ferroelectric orthorhombic HfO<sub>2</sub>, fluorine-fluorine pair (F<sub>O</sub>–F<sub>O</sub>), charge -1, spin 1/2, on the O site with 3 Hf at a mean 2.10 Å and the O site with 4 Hf at a mean 2.18 Å, about C1 symmetry, nucleus: Hf with 7 O at 2.03 to 2.27 Å, 5.87 Å from the atom with the most spin by HSE06 hybrid DFT (remark: hardly checked against measurements for such a metal; this charge is never the stable one; the electron may be partly the host's own; the orbital term is left out, and may be large; the isotropic part lacks core polarization) => principal component of A(¹⁷⁷Hf) with the smallest absolute value 8.46 MHz, intermediate-magnitude principal value of the ¹⁷⁷Hf hyperfine tensor 8.83 MHz, largest-magnitude principal value of the ¹⁷⁷Hf hyperfine tensor 9.64 MHz